First-principles data

HSE06+D3(BJ) predicts that C7Br9N (Fdd2) (remark: doubtful: it includes the strain energy of another functional's geometry) has a ΔE$_f$ of 0.1 eV atom⁻¹.
r2SCAN meta-GGA gives As$_2$O$_5$ (C2/c) (remark: doubtful) a ΔE$_f$ of -1.2 eV atom⁻¹. Experimentally, As2O5 (P212121) has a formation enthalpy of -924.9 kJ/mol.
GGA-PBEsol predicts that Fe4Pt3Co (C2/m) has a magnetic moment of 1.7 Bohr magnetons per atom.
GGA-PBEsol predicts that AuGa (Pnma) has a bulk modulus of 109 GPa.
DFT-LDA gives La$_6$YSe$_8$ (Fm-3m) a calculated E$_g$ of 0.0 eV.
r2SCAN+rVV10 gives CO2 (P42/mnm) (at 1 GPa) a conduction-band effective mass of 0.74 mₑ.
LAK gives AlAsSiS (P3m1) ((0001) biaxial strain, ε = +1%) a conduction-band effective mass of 0.57 mₑ.
GGA-PBEsol gives ZrTiIr4Cu2 (P4/mmm) (-2% biaxial strain in the (100) plane) a calculated E$_g$ of 0.0 eV.
SevenNet-l3i5 (machine-learned potential) predicts that LuBiAl$_2$O$_6$ (P4/mmm) has a ΔE$_f$ of -2.6 eV atom⁻¹.
GGA-PBEsol predicts that Zr5Sn4 (P63/mcm) has a ΔE$_f$ of -0.7 eV atom⁻¹.
HSE06 hybrid DFT predicts that Pb$_2$Cd$_3$SnS$_6$ (P3m1) has a calculated E$_g$ of 0.8 eV.
PBEsol+DMFT predicts that BiGa$_2$FeO$_6$ (R3) (remark: not the ground state) has a largest long-lived d-shell local moment in the paramagnetic state of 4.746 μB and a largest instantaneous d-electron local moment of 4.769 μB.
GGA-PBEsol gives Nb$_2$Co$_8$NiAl (P3m1) a magnetic moment of 0.3 Bohr magnetons per atom.
r2SCAN meta-GGA predicts that LaSn$_2$BiO$_6$ (R-3) (uniaxial strain ε = +0.5% along [11-20]) has a mean lateral strain ε$_{lat}$ of -0.176 %.
SevenNet-l3i5 (machine-learned potential) gives IrCo5Al6 (Cmmm) a ΔE$_f$ of -0.7 eV atom⁻¹.
mBEEF gives CaAuAs (P4/nmm) an electronic DOS in a window of about ±0.2 eV centered on the Fermi energy of 0.082 states/eV per atom and a structural energy difference relative to the P-6m2 form of 223.6 meV atom⁻¹.
v2-sregTM gives KSmSe$_2$ (R-3m) a magnetic moment of 1.2 Bohr magnetons per atom.
r2SCAN meta-GGA gives La$_2$YSbAs (Pmc2$_1$) (same cell size and shape as La$_2$YSbP) an electronic DOS in a window of about ±0.2 eV centered on the Fermi energy of 0.906 states/eV per atom.
GGA-PBEsol gives Mg2Cu (Fm-3m) an elastic stiffness coefficient c$_{44}$ of 9.65 GPa, a Poisson's ratio (Voigt–Reuss–Hill average) of 0.370, a longitudinal sound velocity v$_l$ (polycrystalline) of 4.651 km s⁻¹, a polycrystalline transverse sound velocity of 2.111 km s⁻¹ and a Debye temperature from elastic constants of 261.0 K.
GGA-PBEsol predicts that Rb$_2$PbSe$_2$ (Ibam) (same cell size and shape as Rb$_2$PbTe$_2$) has a harmonic average of the effective mass of holes over crystal directions of 2.564 mₑ.
r2SCAN meta-GGA predicts that PtCd$_4$ (Ccce) has an electronic DOS in a window of about ±0.2 eV centered on the Fermi energy of 0.392 states/eV per atom.
MACE-MPA-0 (machine-learned potential) gives Mo$_2$RuCo (P4/mmm) a lowest optical phonon frequency at Γ (imaginary shown as negative) of 108.4 cm-1.
GGA-PBEsol gives D022 TaPd$_3$ (I4/mmm) (under 20 GPa pressure) an electronic DOS in a window of about ±0.2 eV centered on the Fermi energy of 0.330 states/eV per atom and a ⟨v$_F$⟩ of 5.595 10⁵ m/s.
r2SCAN+D3(BJ) gives AuS$_2$Cl (C222$_1$) (+1% [100] uniaxial strain, lateral dimensions fixed) (remark: doubtful) a harmonic average of the effective mass of holes over crystal directions of 0.830 mₑ.
r2SCAN meta-GGA predicts that ordered Si$_{0.5}$Ge$_{0.4}$Sn$_{0.1}$ (Imm2) (+2.4% [001] uniaxial strain, lateral dimensions fixed) has an E$_{strain}$ of 5.259 meV atom⁻¹ and a longitudinal stress in uniaxial tension (+) or compression (−) of 3.227 GPa.
MACE-MPA-0 (machine-learned potential) gives Mn$_4$Fe$_2$PtNi$_3$ (P4mm) an arithmetic mean of the Voigt and Reuss shear moduli of 57.49 GPa, a VRH Young's modulus of 151.3 GPa, an elastic stiffness coefficient c$_{11}$ of 157.3 GPa, an elastic stiffness coefficient c$_{12}$ of 119.7 GPa, an elastic stiffness coefficient c$_{13}$ of 130.7 GPa and an elastic stiffness coefficient c$_{33}$ of 161.8 GPa.
PBEsol+SOC predicts that WPtNi6 (P4/mmm) has an electronic DOS in a window of about ±0.2 eV centered on the Fermi energy of 0.819 states/eV per atom.
MACE-MPA-0 (machine-learned potential) predicts that cubic Laves phase YAl$_2$ has a volume of 20 Å³/atom.
r2SCAN+D3(BJ) gives Hf$_2$SnSSe$_5$ (P3m1) a ΔE$_f$ of -1.2 eV atom⁻¹.
HSE06 hybrid DFT gives SrZrPI (R3m) a calculated E$_g$ of 0.0 eV.
GGA-PBEsol predicts that Ni2AgSn (F-43m) has a volume of 14 Å³/atom.
r2SCAN meta-GGA gives Rb4HfS4 (I-42m) a conduction-band effective mass of 0.61 mₑ.